{"formula": "ordered Si0.5Ge0.25Sn0.25", "sg": "No. 8", "case": "under +1.8% shear between [010] and [100]", "xc": "DFT (PBEsol)", "electronic density of states near the Fermi level (within about 0.4 eV) [states/eV per atom]": 0.123, "strain energy [meV atom⁻¹]": 0.784, "shearing stress [GPa]": 0.592}
{"formula": "HfNb5N6", "sg": "No. 12", "case": "-3.6% [100] uniaxial strain", "xc": "DFT-LDA", "electronic density of states near the Fermi level (within about 0.4 eV) [states/eV per atom]": 0.350, "strain energy [meV atom⁻¹]": 14.14, "longitudinal stress in uniaxial tension (+) or compression (−) [GPa]": -11.22}
{"formula": "Ti6CN5", "sg": "P2/m", "case": "-1.5% uniaxial strain along [010]", "xc": "DFT-LDA", "electronic density of states near the Fermi level (within about 0.4 eV) [states/eV per atom]": 0.385}
{"formula": "TaW2ReSe8", "sg": "No. 25", "case": "+1.6% [001] uniaxial strain", "xc": "DFT (PBE)", "electronic density of states near the Fermi level (within about 0.4 eV) [states/eV per atom]": 0.366, "maximum local spin moment [Bohr magnetons]": 0.000}
{"formula": "Si8C7Ge", "sg": "No. 6", "case": "+1% isotropic strain within the (001) plane", "xc": "DFT (PBE)", "electronic density of states near the Fermi level (within about 0.4 eV) [states/eV per atom]": 0.082, "strain energy [meV atom⁻¹]": 2.718, "mean in-plane stress (negative in compression) [GPa]": 4.238}
{"formula": "ordered Sn0.25Si0.75", "sg": "No. 156", "case": "under +4.5% shear between [11-20] and [0001]", "xc": "r2SCAN meta-GGA", "electronic density of states near the Fermi level (within about 0.4 eV) [states/eV per atom]": 0.148, "strain energy [meV atom⁻¹]": 5.765, "shearing stress [GPa]": 1.748}
{"formula": "HgBi2O6", "sg": "No. 136", "xc": "DFT (PBEsol)", "remark": "doubtful", "electronic density of states near the Fermi level (within about 0.4 eV) [states/eV per atom]": 0.258}
{"formula": "Sr3Pt2S7", "sg": "No. 12", "case": "under an applied pressure of 1 GPa", "xc": "r²SCAN+rVV10", "remark": "doubtful", "electronic density of states near the Fermi level (within about 0.4 eV) [states/eV per atom]": 0.408}